crystal	symmetry	functional	polycrystalline shear modulus in the Voigt-Reuss-Hill approximation [GPa]	Young's modulus (Voigt–Reuss–Hill average) [GPa]	elastic stiffness constant C11 [GPa]	elastic stiffness constant C12 [GPa]	elastic stiffness constant C13 [GPa]	elastic stiffness constant C33 [GPa]
Y₅NiSe₄	I4/m	MACE-MPA-0 (machine-learned potential)	37.78	94.76	123.0	36.72	25.61	157.9